Computed values

* ordered Sn$_{0.5}$Si$_{0.5}$C$_4$ (#1), P1 ordered phase, 80% dissimilar pairs: rev-vdW-DF2 (remark: doubtful: it includes the strain energy of another functional's geometry) relative energy vs. Cm ordering 16.48 meV/atom
* ordered HgS$_{0.5}$Se$_{0.5}$ (#156): PET-OMat-S (machine-learned potential) relative energy vs. Cm ordering 1.761 meV/atom
* InGaAlAs$_3$ (#31): PET-OMAD-S (machine-learned potential) relative energy vs. Cm ordering 5.815 meV/atom
* Sn$_2$Sb$_2$Te$_5$ (#2): DFT-PBE (remark: doubtful: it includes the strain energy of another functional's geometry) relative energy vs. Cm ordering 1.709 meV/atom
* ordered W$_{0.5}$Mo$_{0.5}$N (#164): PET-MAD-S 1.6 (machine-learned potential) (remark: doubtful: the cells may differ in a second way, such as a distortion that only some of them made, so their differences needn't come from the stated change) relative energy vs. Cm ordering 41.49 meV/atom
* SnGeSb$_2$Te$_5$ (#1), P1 ordered phase, 44% dissimilar pairs: PBE0 (remark: doubtful: it includes the strain energy of another functional's geometry) relative energy vs. Cm ordering -0.787 meV/atom
* ordered In$_{0.25}$Ga$_{0.5}$Al$_{0.25}$Sb (#1), P1 ordered phase, 80% dissimilar pairs: LAK (remark: doubtful: it includes the strain energy of another functional's geometry) relative energy vs. Cm ordering -1.695 meV/atom
* GeSiN$_2$O (#1), P1 ordered phase, 62% dissimilar pairs: SevenNet-0 (machine-learned potential) relative energy vs. Cm ordering -4.779 meV/atom